First-principles data

orthorhombic titanium disilicide (Fddd), free-standing (111) slab, 0.87 nm thick,, a<b<c axis convention, 14 atomic layers, both sides ending in Si with the cut 0.28 Å above the next Si layer, ordered layer of adsorbed F (4.4 atoms/nm²) on the top surface, evaluated at 300 K for current along [1-10], by projection on atomic spheres / r²SCAN / share of the ballistic conductance (layer 6 from the top, Si): 1.7 % / share of the ballistic conductance (layer 7 from the top, Si): 1.8 % / share of the ballistic conductance (layer 8 from the top, Si): 2.0 % / share of the ballistic conductance (layer 9 from the top, Si): 1.8 % / share of the ballistic conductance (layer 10 from the top, Ti): 19.8 % / share of the ballistic conductance (layer 11 from the top, Ti): 22.0 %
orthorhombic hafnium disilicide (Cmcm), free-standing (010) slab, 3.89 nm thick,, atomic layers: 26, termination: Si on Hf (both surfaces), as-cut outer layer spacing: 2.10 Å, temperature: 300 K, current direction: [001], projection: atomic spheres / r²SCAN / share of the ballistic conductance (layer 7 from the top, Hf): 5.1 % / share of the ballistic conductance (layer 8 from the top, Si): 1.1 % / share of the ballistic conductance (layer 9 from the top, Si): 1.1 % / share of the ballistic conductance (layer 10 from the top, Hf): 5.6 % / share of the ballistic conductance (layer 11 from the top, Si): 2.8 % / share of the ballistic conductance (layer 12 from the top, Hf): 6.0 %